When an O atom (neighbours In at 2.06 Å (which has 5 O), In at 2.08 Å (5 O), In at 2.36 Å (6 O), In at 2.51 Å (6 O)) in non-crystalline In-Zn oxide of metal composition In:Zn = 1:1 (no defects, quench #5, broadening = 1 eV, energy calibrated to expt. ZnO peak) is calculated with r2SCAN with a full core hole (remark: such values missed their lab check; a learned potential made the glass), the O K-edge absorption onset at a cross section of 0.25 Mb is 531.33 eV, the center of gravity of the O K-edge absorption from 528 to 548 eV is 538.08 eV, the E$_{peak}$ (O K-edge XAS, peak 1 of 3) is 533.1 eV, the O K-edge absorption peak energy (2nd of 3 peaks) is 536.8 eV and the position of the 3rd of 3 oxygen K-edge X-ray absorption peaks is 540.0 eV. We ran ωB97X-D3(BJ) on the first-order saddle point on the gas-phase ligand-exchange pathway from Ti(CH$_{3}$)Cl$_{3}$ + SiH(CH$_{3}$)$_{3}$ to TiH(CH$_{3}$)Cl$_{2}$ + SiCl(CH$_{3}$)$_{3}$ (singlet pathway) and found that its Si-Cl distance (forming bond) is 2.42 angstrom and its forming-bond Si-Cl Mayer BO is 0.53. We ran HSE06 + one-dimensional multiphonon theory on Cr on Si's site in Si2N2O in Cmc21 (net spin 1 μB at charge +1 and 2 μB at charge 0) (remark: such values missed their lab check badly, and real capture can be far faster) and found that its σ$_{p}$ (direct multiphonon, 300 K, q = 0) is 2.1e-16 cm², its σ$_{p}$ (direct multiphonon, 150 K, q = 0) is 3.1e-16 cm², its σ$_{p}$ (direct multiphonon, 450 K, q = 0) is 1.6e-16 cm², its direct multiphonon hole capture coefficient at 300 K for the defect in charge state 0 is 1.6e-09 cm³/s and its E$_{a}$ of the hole-capture cross-section σ$_{p}$(T) around 300 K (initial charge state q = 0) is -0.02 eV. When a surface Ni atom (bonded to 4 Si, and to C of the adsorbate; 0.1 Å above the adsorbate-free surface's top heavy atom) beside intact adsorbed CpH on bare NiSi (010) substrate (Pnma axes, b < a, c) (0.89 nm⁻² coverage) is calculated with RPBE ΔSCF on r2SCAN+rVV10 geometries (remark: its lab check passed, but had no case like this; the thin slab distorts; the surface is metastable, as it has a lower form), the XPS chemical shift of Ni 2p3/2 from the substrate component is -0.80 eV. When a shorted MIM structure with tantalum-terminated TaN(111) plates and a (100)-oriented P42/nmc ZrO$_{2}$ dielectric (8 cation planes thick, polar-phase lattice imposed, pseudocubic Miller indices, fourfold axis in the interface plane along the polar phase's long axis, rock-salt TaN strained to the film, atomically sharp single-domain model) is calculated with PBEsol with a finer k-mesh on r2SCAN+rVV10 geometries (remark: the same calculation in HSE06 missed its lab check; an electrode reconstructed; a band edge may be pinned at the Fermi level), the mean of the top- and bottom-electrode barrier heights for electrons is 0.35 eV and the average p-type Schottky barrier height of the two interfaces is 3.69 eV. When Al(N(CH$_{3}$)$_{2}$)3 adsorbed on a (10$\bar{1}$1)-oriented, aluminum-terminated Ni$_{2}$Al$_{3}$ substrate is calculated with optB88-vdW//rev-vdW-DF2 (remark: the same calculation in rev-vdW-DF2 missed its lab check), the adsorption energy ΔE$_{ads}$ (exothermic negative) is -3.27 eV and the formation energy taking Al(s), CH$_{4}$(g), NH$_{3}$(g) and H$_{2}$(g) as the reference states is 1.36 eV. When NH$_{2}$NH(ads) on N(CH$_{3}$)$_{2}$-precovered Mo(110) with a N(CH$_{3}$)$_{2}$ areal density of 4.5 × 10^14 cm⁻² (simulation cell of 1.12 nm² in the surface plane) is calculated with rev-vdW-DF2 (remark: this method missed its lab check on clean surfaces; the layer rearranges into a higher form than its reference, and a lower one may exist), the E$_{f}$ (vs. NH$_{3}$(g), H$_{2}$(g)) is 0.60 eV and the change in E$_{ads}$ with respect to the pristine surface (positive = less strongly bound) is 0.99 eV. We ran r2SCAN-D4/SMD//B3LYP-D4 on the aqueous Ge–Si oxidation reaction between H$_{2}$O$_{2}$ and the GeH(OH)$_{2}$–SiH$_{3}$ molecular cluster model of SiGe (3 further explicit waters, etchant at 1 mol/L, a second alternative to the lowest path found, multistep oxidation) (remark: this method missed its lab check; rough, as a constrained structure stands in for a saddle; ωB97M-V's barriers for Ge and SiGe are far above those from measured etch rates) and found that its free energy of activation ΔG$_{act}$ (25 °C, max. rise from reactants or any prior minimum) is 71.3 kJ mol⁻¹. When polar orthorhombic (Pca21) ZrO$_{2}$ with Mg on 6.25% of the cation sites and compensating vacancies on 3.12% of the O sites ((111)-oriented film at 0% epitaxial strain, biaxial, one Zr$_{30}$Mg$_{2}$O$_{62}$ special quasirandom structure, uniform switching through the Pbcm phase, oxygen ions passing through the cation planes) is calculated with DFT (PBEsol) (remark: not checked against measurements), the polarization switching barrier is 151.8 meV per formula unit, the ΔE(reversed − initial), same dopant site occupancy is 20.5 meV per formula unit and the P$_{s}$ along c (ΔP/2) is 71.7 μC cm⁻². We ran r2SCAN-D4/SMD//B3LYP-D4 on the aqueous cleavage of the Si-O bond of Si(OH)3-OH by water (helped by H2PO4⁻) (3 added explicit waters, c(etchant) = 1 mol/L, along the associative path) (remark: this method missed its lab check) and found that its free energy of activation ΔG$_{act}$ (25 °C, max. rise from reactants or any prior minimum) is 60.0 kJ mol⁻¹ and its log10(k$_{Eyring}$/s⁻¹) per bond at 25 °C with 1 mol/L etchant is 2.3. When an N atom (in C6H18N3Zr; bonded to 2 C and Zr; one of 3 alike) of the adsorbed product of the step N-H* + Zr(NMe2)4 → N-Zr(NMe2)3* + HNMe2 on (101) surface of α-cristobalite SiO$_{2}$ with NH$_{2}$ at a coverage of 4.9 nm⁻² (0.61 nm⁻² coverage) is calculated with r2SCAN ΔSCF on r2SCAN+rVV10 geometries (remark: not checked against measurements; one of several forms of this termination; the surface is metastable, as it has a lower form; the product may have lower forms), the N 1s CLS (reference: N coordinated to 2 C and 1 Zr in a free Zr(NMe2)4 molecule) is -0.99 eV, the initial-state effect on the N 1s XPS shift from N bound to 2 C and Zr in the free Zr(NMe2)4 molecule is -0.41 eV and the ΔE$_{FS}$(N 1s) relative to N bonded to 2 C and Zr in gaseous Zr(NMe2)4 is -0.58 eV. We ran HSE06 (relaxed in HSE06) + transition-state theory with r2SCAN prefactors on hydrogen interstitial in low-density a-InGaZnO$_{4}$ with a density of 5.24 g cm⁻³ (remark: a learned potential made the glass; the activation energy is too high, to judge by measurements) and found that its standard deviation over samples of E$_{a}$ for defect diffusion, charge state +1, T from 100 to 400 °C is 0.17 eV. When Ta(CH$_{3}$O)$_{5}$(NH$_{2}$)* decomposition to Ta(CH$_{3}$O)$_{5}$* and NH$_{2}$* over the N-terminated (10$\bar{1}$1) facet of epsilon-TaN is calculated with r2SCAN+rVV10//rev-vdW-DF2 (remark: the same calculation in rev-vdW-DF2 missed its lab check), the activation barrier relative to the adsorbed reactant is 0.30 eV. When interstitial C (charge +2; 1.6 Å into the amorphous SiO2 from the interface; nearest its centre are C at 0.0 Å, O at 1.1 Å and C at 1.3 Å) in a stack of SiO$_{2}$ on a 4H-SiC(1$\bar{1}$00) substrate is calculated with PBEsol on HSE06 geometries (remark: atoms' shifts narrowly missed their lab check; one small model of the interface; includes a wider rearrangement of the stack; atoms move off their sites), the defect-induced Si 2p BE shift in the initial-state approximation (one atom, 3.4 Å from the defect center) is 0.67 eV, the defect-induced O 1s BE shift in the initial-state approximation (one atom, 3.5 Å from the defect center) is 0.97 eV and the defect-induced Si 2p BE shift in the initial-state approximation (one atom, 3.5 Å from the defect center) is 0.70 eV. When the reaction Si-CH3 + CH3OH → Si-OCH3 + CH4 of one molecule with one Si-CH3 bond in low-k organosilicate glass (SiCOH) with a 1:3 CH3:Si ratio (Si$_{30}$C$_{10}$O$_{55}$H$_{30}$ supercell) (scission of one 1.84 Å bond chosen for its low-lying transition state, with 3 O and 1 C around the attacked silicon and 3 H and 1 Si around the leaving carbon, whose other bonds lie 110°, 111° and 112° from it) is calculated with PBE0-D3(BJ) on r2SCAN+rVV10 geometries (remark: the glass is a bond-switching model), the calculated E$_{g}$(Γ) before the molecule arrives is 8.00 eV, the calculated Γ-point band gap of the supercell in the pre-reaction complex is 6.99 eV, the calculated E$_{LUMO}$ − E$_{HOMO}$ at Γ for the TS cell is 6.87 eV and the calculated product-state energy gap of the cell at the Gamma point is 7.70 eV. We ran DFT (r2SCAN) on W substituting for Al at the (211) twin boundary in θ-CuAl2 (1.36 solute atoms per nm²) (remark: not checked against measurements; may include another fault beside the boundary) and found that its E$_{seg}$ at the most stable site vs. the same site type in bulk CuAl$_{2}$ (negative if bound) is -0.81 eV. When polar orthorhombic (Pca21) HfO2 with Sc on 12.5% of the cation sites and W on 6.25% of the cation sites (stress-free, one quasi-random Hf26Sc4W2O64 cell, uniform polarization reversal with the polar and spacer layers swapping roles) is calculated with HSE06 on r2SCAN+rVV10 geometries (remark: not checked against measurements; may be too low, as this method's own top may lie elsewhere; another path to the same state is lower), the polarization switching barrier is 13.3 meV per formula unit. When a Cl atom (bonded to Al, and to Hf of the surface) of intact adsorbed AlCl3 on hydroxylated monoclinic HfO2(001), with 7.6 bridging OH per nm² (coverage 0.95 per nm²) is calculated with HSE06 ΔSCF on r2SCAN+rVV10 geometries (remark: not checked against measurements; at best metastable, as a reacted form is lower), the ΔBE(Cl 2p3/2) vs. Cl bonded to Al in AlCl$_{3}$(g) is -2.00 eV. When WZ Ga$_{0.67}$Sc$_{0.33}$N(0001) between (0001)-oriented rhenium plates with no voltage across them (single-domain film of 8 cation layers, zigzag-chain ordering of the minority cation, hcp Re coherently strained to the film) is calculated with r2SCAN+rVV10 (remark: not checked against measurements; an interface reacted), the out-of-plane polarization P$_{z}$ of the film's central structure, evaluated at zero field with the nonpolar layered hexagonal phase as the reference is 115.7 μC cm⁻², the electric displacement field at the center of the film is 116.1 μC cm⁻² and the out-of-plane strain at the film center relative to bulk with the same in-plane lattice parameters is 0.3 %. When Pt(CH$_{3}$)(ads) → Pt(ads) + CH$_{3}$(ads) on Pt(111) is calculated with harmonic transition-state theory on r2SCAN+rVV10//rev-vdW-DF2 (remark: the same calculation in rev-vdW-DF2 missed its lab check on barriers; the barrier may be far too high, as the top wasn't joined to the reactant; no saddle, as the path falls straight to the products), the base-10 logarithm of the forward reaction rate constant in s⁻¹ at 200 °C is 5.6, the base-10 logarithm of the forward reaction rate constant in s⁻¹ at 300 °C is 6.8, the base-10 logarithm of the forward reaction rate constant in s⁻¹ at 400 °C is 7.6 and the log10 of the site-normalized backward rate constant in s⁻¹ at unit coverages, 300 °C is 8.9. When gaseous VCl3(NMe2) (name: trichloro(dimethylamido)vanadium) is calculated with CCSD(T)//ωB97X-D3(BJ) (remark: not checked against measurements; a large triples correction; spin-contaminated; the ion is at best metastable), the IP_ad is 7.95 eV. We ran HISS on a near-interface V_Ga for Si$_{3}$N$_{4}$ on polar-face Al$_{0.25}$Ga$_{0.75}$N (site 0.7 Å inside Al$_{0.25}$Ga$_{0.75}$N from interface 1, where the metal face (0001) of Al$_{0.25}$Ga$_{0.75}$N meets Si$_{3}$N$_{4}$, with 4 N nearest neighbours) (remark: one site in one model; includes a wider rearrangement of the stack; the same calculation in HSE06 missed its lab check) and found that its U_eff (q = +1) is 1.42 eV and its U_eff (q = 0) is -0.48 eV. We ran DD-PBE0 on HSE06 geometries on a magnesium–beryllium defect pair (Mg$_{\mathrm{Al}}$–Be$_{\mathrm{Al}}$) in wurtzite AlN in P6$_{3}$mc (charge -1, spin 1/2, about Cs symmetry, nucleus: N with 3 Al at 1.84 to 1.87 Å and 1 Mg at 2.01 Å, 3.38 Å from the atom with the most spin, mean of 2 alike) and found that its isotropic hyperfine parameter A$_{iso}$ of ¹⁴N is 1.48 MHz, its dipolar hyperfine coupling T of ¹⁴N (A∥ = A$_{iso}$ + 2T) is 1.52 MHz and its N↑ − N↓ in the atom's Voronoi cell is 0.027 electrons. We ran hybrid DFT (HSE06) on a hydrogen–vacancy defect pair (H$_{\mathrm{i}}$–V$_{\mathrm{Ga}}$) in beta-Ga$_{2}$O$_{3}$ in C2/m (Ga site with 4 O ligands, mean bond length 1.84 Å, net spin moment 1 μB when the charge is -1 and 0 μB when it is -2, metastable geometry at charge -2) and found that its configuration coordinate displacement ΔQ for the -1/-2 transition is 2.44 amu^½ Å and its largest atomic displacement between the -1 and -2 charge states is 0.17 angstrom. When AlI$_{3}$ adspecies on the Al termination of NiAl(100) is calculated with r2SCAN+rVV10//rev-vdW-DF2 (remark: the same calculation in rev-vdW-DF2 missed its lab check on binding energies; some starts fell apart, so it may be short-lived), the harmonic free energy of adsorption at 10 Pa and 200 °C is -1.90 eV, the harmonic free energy of adsorption at 10 Pa and 300 °C is -1.65 eV and the harmonic free energy of adsorption at 10 Pa and 400 °C is -1.39 eV. When Ge on C's site next to interstitial H in C in Fd-3m (net spin 1 μB at charge 0 and 0 μB at charge -1, in a metastable form at charge 0) is calculated with DFT (r2SCAN) (remark: the pair isn't bound at some charges; such barriers missed their lab check, and real ones can be far lower), the height of the crossing point above the initial-state minimum in the configuration coordinate diagram, electron capture at q = 0 is 1.15 eV and the non-radiative electron-capture barrier by Marcus theory, starting from charge state 0 is 1.53 eV. We ran rev-vdW-DF2 on H$_{2}$(ads) on (Al,Ir)-terminated IrAl(110) with Cl preadsorbed at 7.8 nm⁻² (simulation cell of 1.02 nm² in the surface plane) (remark: this method missed its lab check on clean surfaces; it may split as it lands) and found that its change in E$_{ads}$ with respect to the pristine surface (positive = less strongly bound) is -0.01 eV. We ran r2SCAN+rVV10 on the reaction Ga* + 3 F* + 3 HNMe2(g) → Ga vacancy + Ga(NMe2)3(g) + 3 HF(g) at a top Ga atom (originally bonded to 6 F) on GaF$_{3}$(01$\bar{1}$2) (6-fold coordinated site) (lateral cell area of 2.01 nm²) (remark: this method missed its lab check on which materials etch) and found that its overall energy of reaction per atom etched is 6.17 eV. We ran r2SCAN+rVV10 on a bilayer of H-MoSTe (S-Mo-Te from the bottom) in AbA CbC stacking (sites lettered from the bottom, anions in capitals) (remark: not checked against measurements; rough, as the gap is nearly or fully closed) and found that its VB edge position at Γ relative to E$_{vac}$ on the upper side is -3.459 eV, its layer 1 character of the valence-band maximum (bottom layer = 1) is 98 %, its layer 2 character of the valence-band maximum (bottom layer = 1) is 2 %, its E$_{CBM}$(K) − E$_{vac}$ (top side) is -3.448 eV, its share of the CBM partial charge density in layer 1 from the bottom is 0.00 % and its share of the CBM partial charge density in layer 2 from the bottom is 100 %. We ran rev-vdW-DF2 on the reaction SiF* + H* → HF* + Si* on Si-terminated ZrSi2(021) (axes c < a < b) (remark: this method missed its lab check) and found that its transition-state energy relative to the separately adsorbed reactants is 2.35 eV. When the transition state of the gas-phase abstraction Ni(Me-amd)2 + CH3 → Ni(CH3NC(CH3)NCH2)(Me-amd) + CH4 (doublet path; Me-amd: N,N'-dimethylacetamidinate) is calculated with ωB97X-D3(BJ), the magnitude of the imaginary vibrational frequency is 1431 cm⁻¹, the net Hirshfeld charge on the first reactant moiety is 0.04 e and the net unpaired spin population on the atoms from the first reactant is 0.42. When an In atom (bonded to 4 O; to 5 O without the defect; 3.43 Å from the defect) at interstitial H (charge +1; as a hydroxyl; nearest metals Zn at 2.2 Å, In at 2.5 Å, In at 2.7 Å, Zn at 2.8 Å and Zn at 2.9 Å) in non-crystalline In-Zn oxide of metal composition In:Zn = 1:2 is calculated with LAK on r2SCAN geometries (remark: such values missed their lab check, which had only other elements; a learned potential made the glass), the ¹¹⁵In NMR quadrupolar coupling parameter C_Q is 250 MHz.